Computed values

Within DFT (r2SCAN), cubic Sc32PtSb31 in Im-3m (NSP calculation) is found to have a crystallographic density Dx of 5.96 g/cm³, a cohesive energy of the solid of 4.01 eV per atom and an electronic density of states at the Fermi level N(EF) of 0.848 per eV per atom.
Within DFT (r2SCAN), NaTl-type LiCd in Fd-3m is found to have a crystallographic density Dx of 5.34 g/cm³, an energy relative to competing phases of -16 meV atom⁻¹, a cohesive energy of the solid of 1.59 eV per atom and an electronic density of states at the Fermi level N(EF) of 0.31 per eV per atom.
Within DFT (r2SCAN), triclinic Sc23MoSe24S24 in P1 is found to have a crystallographic density Dx of 4.08 g/cm³, an energy relative to competing phases of 91 meV atom⁻¹ and a cohesive energy of the solid of 4.83 eV per atom.
cubic Co25Ni4 in I-43m was studied in DFT (r2SCAN), where its crystallographic density Dx equals 9.01 g/cm³, its energy relative to competing phases equals 72 meV atom⁻¹, its cohesive energy of the solid equals 4.66 eV per atom and its electronic density of states at the Fermi level N(EF) equals 0.96 per eV per atom.
Within DFT (r2SCAN), tetragonal ScZr2Sb in P4_2/mmc is found to have a crystallographic density Dx of 6.53 g/cm³, an energy relative to competing phases of 149 meV atom⁻¹, a cohesive energy of the solid of 4.97 eV per atom and an electronic density of states at the Fermi level N(EF) of 0.95 per eV per atom.
monoclinic strontium yttrium ruthenate in P2_1/c was studied in DFT (r2SCAN), where its crystallographic density Dx equals 5.60 g/cm³, its energy relative to competing phases equals -25 meV atom⁻¹ and its cohesive energy of the solid equals 5.84 eV per atom.
Within DFT (r2SCAN), orthorhombic Mn5Ge in Cmmm is found to have a crystallographic density Dx of 6.52 g/cm³, an energy relative to competing phases of 23 meV atom⁻¹, a cohesive energy of the solid of 3.42 eV per atom and an electronic density of states at the Fermi level N(EF) of 0.56 per eV per atom.
Within r2SCAN+rVV10, monoclinic Mg4AgIn7 in C2/m is found to have a crystallographic density Dx of 6.19 g/cm³, an energy relative to competing phases of 42 meV atom⁻¹, a cohesive energy of the solid of 2.49 eV per atom and an electronic density of states at the Fermi level N(EF) of 0.36 per eV per atom.
Pr4PdHg in F-43m was studied in r2SCAN+rVV10, where its crystallographic density Dx equals 8.26 g/cm³, its energy relative to competing phases equals 8 meV atom⁻¹ and its electronic density of states at the Fermi level N(EF) equals 0.72 per eV per atom.
Within r2SCAN+rVV10, NaInO2 in R-3m is found to have a crystallographic density Dx of 5.77 g/cm³, an energy relative to competing phases of -182 meV atom⁻¹ and a cohesive energy of the solid of 4.30 eV per atom.
trigonal CaGa2H2 in P-3m1 was studied in DFT (r2SCAN), where its crystallographic density Dx equals 4.23 g/cm³, its energy relative to competing phases equals -30 meV atom⁻¹, its cohesive energy of the solid equals 2.93 eV per atom and its electronic density of states at the Fermi level N(EF) equals 0.04 per eV per atom.
Within DFT (r2SCAN), Ba2La2O5 in C2/m is found to have a crystallographic density Dx of 5.94 g/cm³, an energy relative to competing phases of 23 meV atom⁻¹ and a cohesive energy of the solid of 6.16 eV per atom.
tetragonal ordered Ag2Te0.5Se2.5 in I4/m was studied in DFT (r2SCAN), where its crystallographic density Dx equals 7.24 g/cm³, its energy relative to competing phases equals 17 meV atom⁻¹, its cohesive energy of the solid equals 2.72 eV per atom and its electronic density of states at the Fermi level N(EF) equals 0.45 per eV per atom.
Within r2SCAN+rVV10, matlockite-type lead fluoroiodide is found to have a crystallographic density Dx of 7.43 g/cm³, an energy relative to competing phases of -15 meV atom⁻¹ and a cohesive energy of the solid of 3.50 eV per atom.
Within DFT (r2SCAN), tetragonal Ba3In2O6 in I4/mmm is found to have a crystallographic density Dx of 6.41 g/cm³, an energy relative to competing phases of -16 meV atom⁻¹ and a cohesive energy of the solid of 4.95 eV per atom.
Within DFT (r2SCAN), cubic TiRhSn in F-43m is found to have a crystallographic density Dx of 7.69 g/cm³ and an electronic density of states at the Fermi level N(EF) of 0.87 per eV per atom.
tetragonal La6Ge3N2 in I4/mmm was studied in DFT (r2SCAN), where its crystallographic density Dx equals 5.97 g/cm³, its energy relative to competing phases equals 38 meV atom⁻¹, its cohesive energy of the solid equals 5.21 eV per atom and its electronic density of states at the Fermi level N(EF) equals 0.20 per eV per atom.
NaInSi2O6 clinopyroxene was studied in DFT (r2SCAN), where its crystallographic density Dx equals 4.13 g/cm³, its energy relative to competing phases equals -23 meV atom⁻¹ and its cohesive energy of the solid equals 5.62 eV per atom. In experiments on it, the density is 4.13 g/cm³ (pyroxene, calculated from X-ray cell).
Within DFT (r2SCAN), rhombohedral Li2HfWO6 in R3 is found to have a crystallographic density Dx of 7.39 g/cm³, an energy relative to competing phases of 41 meV atom⁻¹ and a cohesive energy of the solid of 6.25 eV per atom.
orthorhombic Al2VO5 in Cmcm was studied in r2SCAN+U, where its crystallographic density Dx equals 3.82 g/cm³ and its energy relative to competing phases equals 41 meV atom⁻¹.
rhombohedral Zr5CN4 in R-3m was studied in DFT (PBEsol), where its crystallographic density Dx equals 7.26 g/cm³, its energy relative to competing phases equals 13 meV atom⁻¹ and its electronic density of states at the Fermi level N(EF) equals 0.30 per eV per atom.
Within r2SCAN+U, orthorhombic UMoO5 in Pcca is found to have a crystallographic density Dx of 7.04 g/cm³ and an energy relative to competing phases of -16 meV atom⁻¹.
orthorhombic MnAg20Au15 in Pmm2 was studied in DFT (r2SCAN), where its crystallographic density Dx equals 13.75 g/cm³, its energy relative to competing phases equals 24 meV atom⁻¹, its cohesive energy of the solid equals 3.18 eV per atom and its electronic density of states at the Fermi level N(EF) equals 0.25 per eV per atom.
monoclinic Y2Hf2N3 in C2/m was studied in DFT (PBEsol), where its crystallographic density Dx equals 9.24 g/cm³, its energy relative to competing phases equals 22 meV atom⁻¹ and its electronic density of states at the Fermi level N(EF) equals 0.33 per eV per atom.